Computed values

BeCdZnSe3 (P3m1), (11-20) face, slab thickness = 4.0 Å by r²SCAN → surface energy per unit area 0.24 J m⁻²
IrPtAu2 (P-6m2), (11-20) face, slab thickness = 4.1 Å by LDA → average nearest-neighbor distance 2.586 Å, film thickness measured between the outermost atomic centers 2.798 Å, shortest interatomic distance 2.378 Å
Sn4Si4C5Ge3 (Pm), N substituting for C (next to 2 Si and 2 Sn), 1 in 10 by r²SCAN → energy of substitution -0.59 eV
ordered TaAs0.5P0.5 (Imm2) by PET-OMAD-S (machine-learned potential) (remark: without LO-TO splitting) → maximum zone-center phonon frequency (no LO-TO splitting) 382 1/cm